tetragonal InLa2SrO (space group P4/mmm, no. 123) by r2SCAN+rVV10 => states at the Fermi level 0.42 per eV per atom
orthorhombic IrRh5Hf6 (space group Immm, no. 71) by DFT (r2SCAN) => absorption of a small sphere in water (400 to 700 nm) 21 μm²/μm³, absorption of a small sphere in water (700 to 1350 nm) 5.6 μm²/μm³
rhombohedral GaCo4Ge3 (space group R3, no. 146) by DFT (r2SCAN) => field gradient Vzz (Ga) -5.34 ×10²¹ V/m², field gradient's asymmetry (Ga) 0.00, quadrupole coupling size (Ga) 22.1 MHz, highest NQR line (Ga) 11.0 MHz, field gradient Vzz (Ge) -7.66 ×10²¹ V/m², field gradient's asymmetry (Ge) 0.14
CaPdAl (space group P-62m) by DFT (r2SCAN) => reflectance (450 nm) 44 %, reflectance (550 nm) 65 %, reflectance (633 nm) 65 %, reflectance (650 nm) 66 %
monoclinic Ag3KPo2 (space group C2/m, no. 12) by r2SCAN+rVV10 => states at the Fermi level 0.014 per eV per atom
orthorhombic Y4LaS6 (space group Cmcm, no. 63) by DFT (r2SCAN) => electrons per atom (filled shells, La 5d) 1.7, electrons per atom (filled shells, La 4f) 0.2, band centre from the Fermi level (filled shells, La 4f) -3.04 eV, electrons per atom (filled shells, Y 4d) 2.0, electrons per atom (filled shells, S 3p) 4.7, band centre from the Fermi level (filled shells, S 3p) -4.81 eV
LiPb2IrO6 (space group R3) by hybrid DFT (HSE06) => sizes of the largest moments within atomic spheres (Ir) 0.50 μB
Cu(O2)(SeO3) (space group P212121) by DFT (r2SCAN) => distance to the next valence band of its spin 0.00 eV
monoclinic Sn2GeS4 (space group P21/m, no. 11) by r2SCAN+rVV10 => electron mass (at 3° from [101]) 0.20 m_e, electron mass (along b) 0.36 m_e, electron mass (at 17° from [10−1]) 4.3 m_e
monoclinic HfBa2S4 (space group P21/m, no. 11) by r2SCAN+rVV10 => mean Bader charge (Ba) 1.51 e, mean Bader charge (Hf) 2.04 e, mean Bader charge (S) -1.27 e
tetragonal Ir8Fe (space group I4/mmm, no. 139) by DFT (r2SCAN) => elastic constant (C11) 641 GPa, elastic constant (C12) 154 GPa, elastic constant (C13) 237 GPa, elastic constant (C33) 555 GPa, elastic constant (C44) 242 GPa, elastic constant (C66) 156 GPa
LaIn4 (space group Imma) by DFT (r2SCAN) => states at the Fermi level per eV per atom of its element (La 5d) 0.47, states at the Fermi level per eV per atom of its element (La 4f) 0.17, states at the Fermi level per eV per atom of its element (In 5s) 0.098, states at the Fermi level per eV per atom of its element (In 5p) 0.27